Calculated properties

DFT (LDA) run on CaCuP (#194), Si_P, substitution level 1/8 finished: N(E) within ~0.4 eV of E_F = 0.157 states/eV per atom
DFT-r2SCAN run on hexagonal lanthana (#164), neutral Vac_O (6-fold site), 30-atom supercell, O-rich conditions finished: defect formation energy = 6.59 eV
DFT (LDA) run on (11-20)-oriented Al3P2As surface (#156), 5.9-Å-thick slab finished: calculated bandgap = 0.27 eV
DFT-PBEsol run on InSbTe3, two-dimensional structure finished: length of lattice vector a = 4.241 Å, mean nearest-neighbour (NN) spacing = 2.960 Å, vertical height h between the lowest and highest atoms = 7.067 Å, mean nearest-neighbour (NN) distance of indium for a coordination number of 6 = 2.994 Å
PBE+D3(BJ) run on InAl2Ga3N6 (Cm) finished: m_e* = 0.19 m_0
DFT-r2SCAN run on A15 triniobium aluminide (#223), neutral Nb_Al, periodic cell with 32 atoms finished: N(E) within ~0.4 eV of E_F = 1.072 states/eV per atom
DFT-PBE run on calcium magnesium silicide (#216) finished: θ_D^el = 430.1 K
DFT-PBEsol run on CoCu (#187) finished: ΔE_f = 0.16 eV/atom
DFT-PBE run on In5P4As (Imm2), (100) surface, 4.2 Å film finished: ionisation energy = 5.33 eV
PET-OMat-S (machine-learned potential) run on (11-20)-oriented In2Ga2AlP5 surface (#160), 7.9-Å-thick slab finished: surface energy per unit area = 0.63 J/m²
PET-OMAD-S (machine-learned potential) run on (100)-oriented ordered Si1.5Ge0.5C surface (#44), 9.6-Å-thick slab finished: surface energy per unit area = 1.58 J/m²
DFT-PBE run on silver(I) chloride (#166), S_Cl, 6.25% S-doped, under -3% (111) epitaxial strain finished: length of lattice vector a = 3.845 Å, lattice parameter c = 10.23 Å, mean dopant-site bond length (CN = 6) = 2.563 Å, relative change in volume per atom = 0.863 %
vdW-DF-cx run on (010)-oriented ordered GaAs0.5Sb0.5 surface (#26), 7.3-Å-thick slab (remark: doubtful: it includes the strain energy of another functional's geometry) finished: surface energy per unit area = 0.55 J/m²
DFT-PBEsol run on chalcopyrite copper aluminum sulfide (#122), neutral Cu_i, periodic cell with 32 atoms finished: maximum atomic displacement in the host lattice = 0.285 Å
PBE+D3(BJ) run on 2H-SnS2 (P-3m1), sheet, 4 layers finished: hole eff. mass (directional harmonic avg.) = 1.873 m_0
DFT (LDA) run on stannous oxide (#31) finished: m_e* = 0.30 m_0